* LaRu3Si2 (P6/mmm), +2.4% biaxial strain in the (0001) plane, other dimensions held: PBEsol density of states within about 0.2 eV of the Fermi level 0.913 states/eV per atom, energy relative to the unstrained cell 21.45 meV/atom, mean in-plane stress, positive in tension 8.149 GPa
* HfNbTi2O8 (Cmm2): MACE-MPA-0 (machine-learned potential) shear modulus (Hill average) 79.70 GPa, Young's modulus (Hill average) 207.1 GPa, Poisson's ratio (Hill average) 0.299, longitudinal speed of sound in a polycrystal 6.899 km/s, transverse speed of sound in a polycrystal 3.694 km/s, elastic Debye temperature 540.6 K